DFT results

Calculations on the vapor-phase oxidative insertion of the acetylacetonate complex Cu(acac) into SiH2Cl2 yielding Cu(SiH2Cl)(acac)Cl (acac: acetylacetonate) with ωB97X-D3(BJ) yield a Cu Hirshfeld charge (first reactant) of 0.41 e, a length of the reacting Si–Cl bond in the second reactant of 2.04 Å, a Mayer bond order in reactant 2 of the Si–Cl bond involved in the reaction of 1.18 and a Hirshfeld partial charge on the Si atom of the second reactant of 0.35 e.